SnSe5 (C2/m) by r²SCAN+rVV10 -> density 5.61 g/cc, energy above the convex hull of competing phases 102 meV atom⁻¹, cohesive energy per atom 2.95 eV atom⁻¹
Cs<sub>5</sub>Au<sub>5</sub>HgBi<sub>4</sub> (P2/c) by hybrid DFT (HSE06) -> theoretical E<sub>g</sub>^dir 1.72 eV, theoretical SOC-corrected band gap 1.45 eV
CaLa<sub>2</sub>Fe<sub>3</sub>Ru<sub>3</sub>Ge<sub>6</sub> (I-4m2) by DFT (r2SCAN) -> average volume per atom 18.1 Å³/atom
MgBeAlNbN<sub>4</sub> (Pc) by AFQMC on cohesion (with the RPA's size correction) -> AFQMC atomization energy per atom 5.61 eV atom⁻¹, correlation fraction of the cohesive energy (E<sub>coh</sub>^corr/E<sub>coh</sub>) 42 %
NbMoMn<sub>3</sub>P<sub>5</sub> (Pmc2<sub>1</sub>), without spin polarization by r²SCAN+rVV10 -> density 6.57 g/cc, cohesive energy per atom 4.67 eV atom⁻¹, N(E<sub>F</sub>) 0.585 per eV per atom
NaLiCuOF<sub>2</sub> (P1) by DFT (r2SCAN) -> average volume per atom 10.1 Å³/atom
GeSeS<sub>3</sub> (Pna2<sub>1</sub>) by r²SCAN+rVV10 -> theoretical E<sub>g</sub>^dir 1.96 eV
HfFe2Si2 (Pbcm) by DFT (r2SCAN) -> max. atomic moment 2.12 μB, net magnetization 0.00 T, abs((N_↑ − N_↓)/(N_↑ + N_↓)) at E<sub>F</sub> 0.00 %, energy advantage of parallel spin alignment over the best alternative arrangement -57 meV per magnetic atom